Simulation summary

- reaction AlH(acac)* → Al(acac)* + H* on Mo(110), acac: acetylacetonate: RPBE//rev-vdW-DF2 (remark: this method puts whole depositions too far uphill) reaction energy (each species adsorbed separately) -0.20 eV
- CH₂C(C)CHO* → CH₂C(C)CO* + H* on Ru(10-15): RPBE//rev-vdW-DF2 (remark: not checked against measurements) reaction energy (each species adsorbed separately) 0.19 eV